Computed values

reaction Rh(acac)(cod)* → Rh(cyclo[CH2CH2CHCHCH2CHCHCH])(acac)* + H* on Rh(111) precovered with 10.2 H per nm², 1.57 nm² cell, acac: acetylacetonate, cod: 1,5-cyclooctadiene
functional: harmonic transition-state theory on r2SCAN+rVV10//rev-vdW-DF2
remark: the same calculation in rev-vdW-DF2 missed its lab check on clean surfaces' barriers; any barrier to entering the layer is left out; the slab's lower magnetic state isn't used; may be too fast, as any rise to the separated fragments isn't counted
log10 of the reaction probability per collision from the gas (300 °C, if the layer doesn't block it): 0.0

the reaction MoCl4* → MoCl3* + Cl* on Mo(110) precovered with 10.7 O per nm², 1.12 nm² cell
functional: harmonic transition-state theory on RPBE//rev-vdW-DF2
remark: the layer has a lower arrangement that the search missed; may be too fast, as any rise to the separated fragments isn't counted
log10 of the reaction probability per collision from the gas (300 °C, if the layer doesn't block it): -4.6

the reaction Ru(cymene)(chd)* → Ru(cyclo[C(C(CH3)2)CHCHC(CH3)CHCH])(chd)* + H* on Ru(0001) precovered with 3.8 NH per nm², 1.59 nm² cell, chd: 1,3-cyclohexadiene, cymene: p-cymene
functional: harmonic transition-state theory on rev-vdW-DF2
remark: this method missed its lab check on clean surfaces' barriers; the barrier may be too high, as the path starts above the reactants' lowest state; any barrier to entering the layer is left out; may be too fast, as any rise to the separated fragments isn't counted
log10 of the reaction probability per collision from the gas (300 °C, if the layer doesn't block it): -0.1

Cl–H bond cleavage (HCl* → Cl* + H*) on the N-covered (9.7 atoms/nm²) Si termination of tetragonal MoSi2(112), slab area 1.24 × 10⁻¹⁴ cm² per cell
functional: harmonic transition-state theory on r2SCAN+rVV10//rev-vdW-DF2
remark: the same calculation in rev-vdW-DF2 missed its lab check on clean surfaces' barriers; the layer has a lower arrangement that the search missed; the barrier may be too high, as the path starts above the reactants' lowest state; the surface itself rearranges; may include a further rebuilding of the surface
log10 of the reaction probability per collision from the gas (300 °C, if the layer doesn't block it): -3.3

Si3H8* → SiH3SiHSiH3* + H* step on the Si-terminated IrSi(011) slab (axes b < a < c)
functional: harmonic transition-state theory on optB88-vdW//rev-vdW-DF2
remark: the same calculation in rev-vdW-DF2 missed its lab check on barriers; it probably has a faster way to split; no saddle was found on the path
log10 of the reaction probability per collision from the gas (300 °C): 0.0

the reaction Cu(dmap)2* → Cu(CH3N(CH3)CH2C(CH3)O)(dmap)* + H* on Al-terminated θ-CuAl2(001) precovered with 21.9 Cu per nm², 1.83 nm² cell, dmap: 1-dimethylamino-2-propoxide
functional: harmonic transition-state theory on RPBE//rev-vdW-DF2
remark: the layer has a lower arrangement that the search missed; the barrier may be far too high, as the path may not begin at the reactant's lowest pose; the surface itself rearranges; the layer rearranges into a lower form than its reference; the layer is metastable; may be too fast, as any rise to the separated fragments isn't counted
log10 of the reaction probability per collision from the gas (300 °C): -0.1

the reaction NH3* → NH2* + H* on Ir(111) precovered with 1.2 (EtCp) per nm², 1.61 nm² cell
functional: harmonic transition-state theory on optB88-vdW//rev-vdW-DF2
remark: the same calculation in rev-vdW-DF2 missed its lab check on clean surfaces' barriers; any barrier to entering the layer is left out
log10 of the reaction probability per collision from the gas (300 °C, if the layer doesn't block it): -3.7

surface reaction C2H2_ads → CHC_ads + H_ads on HfN(100), Hf/N termination
functional: harmonic transition-state theory on rev-vdW-DF2
remark: this method missed its lab check on barriers
log10 of the reaction probability per collision from the gas (300 °C): 0.0